RPBE//r²SCAN+rVV10 run on Si₃N₄ (amorphous, surface F: 4.3 nm⁻², surface NH: 4.3 nm⁻²), etch step (*N)2(*NH)SiF + HF(g) + NH3(g) → (*N)(*NH)SiF2 + *NH + NH3(g) (HF breaking the Si-N back bond (to *N), with NH3 as the proton's relay), cleavage of the 1.84 Å bond of the Si initially coordinated by F at 1.59 Å and N at 1.69, 1.80 and 1.84 Å, cell area 1.16 nm² (remark: not checked against measurements; one patch of a glass that a learned potential made; one site of one small amorphous model; the surface is metastable, as it has a lower form) finished: total binding energy of the two coadsorbed reactants relative to the free molecules and surface (negative if bound) = -0.77 eV